r2SCAN+rVV10 gives the reaction Y-O + NH3 → Y-NH2 + H-O of one molecule with one Y-O bond in Y2O3 with an amorphous structure (representative Y–O bond of 2.44 Å, attacked Y 6-coordinated by O, leaving O bonded to 4 Y at 100°, 106° and 142° to the bond, product state) (remark: a learned potential made the glass; other bonds change too; the attacked bond doesn't fully break) a distance between the attacked Y and the leaving O of 2.63 angstrom, a distance of the molecule's nitrogen atom from the attacked yttrium atom of 2.54 angstrom, a distance between the attacking molecule's nitrogen and the transferring hydrogen of 3.00 angstrom and an interatomic distance between the departing O and the migrating H of 1.00 angstrom.